Calculated properties

At the r²SCAN+rVV10 level, Au(100) [Fm3̄m] grown on ZrO₂(110) [P2₁/c] (remark: this method failed a lab check: work of separation) shows a work of interfacial separation of 0.984 J/m^2.
At the r²SCAN+rVV10 with HSE06 band edges level, PtTe2 on MgAl2S4 (remark: this method failed a lab check: barrier for holes) shows a valence band discontinuity ΔEv (positive if higher in MgAl₂S₄) of -1.48 eV.
According to r²SCAN+rVV10, Fm-3m Al(111) on R-3m LaCuO2(11-20), fit 4 (remark: this method failed a lab check: work of separation) has a work of interfacial separation of 1.18 J/m^2.
At the r²SCAN+rVV10 level, Fm-3m Pt(111) on Fm-3m Au(111) shows a work of interfacial separation of 2.98 J/m^2, a shortest distance across the interface of 2.66 Å and a contact potential Vc of 0.564 eV.